Calculated properties

At the r2SCAN meta-GGA level, a defect pair of F in an interstitial position and substitutional C (F_i–C_Ge) in diamond-cubic Ge (at the measured lattice, charge +1, Cs symmetry, local vibrational mode: the 3rd highest of 4, mainly a stretch of Ge-F) shows a change in harmonic wavenumber when the defect's carbon-12 atom is replaced by carbon-13 of -3.6 1/cm. At the r2SCAN meta-GGA level, a defect pair of a Si atom occupying a La lattice site and a N atom occupying an O lattice site (SiLa–NO) in hexagonal La2O3 (charge +3, at a 4-fold site of O, C1 symmetry, local vibrational mode: the highest of 5, mainly a stretch of O-N) (remark: its lab check passed, but had no case like this) shows an isotopic shift in harmonic frequency on replacing the defect's ¹⁴N with ¹⁵N of -20.0 1/cm and a Δω_harm (¹⁶O → ¹⁸O at an O site 1.37 Å from the defect N) of -25.9 1/cm. According to r2SCAN meta-GGA, a defect pair of Si on the C site and a P atom occupying a C lattice site (SiC–PC) in 4H-SiC (P6_3mc) (4H polytype, charge +1, Cs symmetry, local vibrational mode: the 3rd highest of 3, mainly a stretch of Si-Si, in a phonon gap) (remark: its lab check passed, but had no case like this) has a Δω_harm (²⁸Si→³⁰Si at defect Si) of -8.0 1/cm and a harmonic ν̃(³⁰Si) − ν̃(²⁸Si) with one Si 2.15 Å from the defect's Si substituted of -6.8 1/cm. At the r2SCAN meta-GGA level, a defect pair of a Ta atom occupying a W lattice site and an O atom occupying a Se lattice site (TaW–OSe) in 2H-WSe2 (2H polytype, at the measured lattice, charge -1, Cs symmetry, local vibrational mode: the 2nd highest of 4) shows a Δω_harm (¹⁶O → ¹⁸O at the defect O) of -26.7 1/cm.